DFT results

Task: estimate the MACE-MPA-0 (machine-learned potential) result for TaMo2WS8 [Imm2] (remark: doubtful: it includes the strain energy of another functional's geometry).
Answer: ΔE_mix vs. P-6m2 TaMoS4 and P-6m2 MoWS4 3.425 meV per atom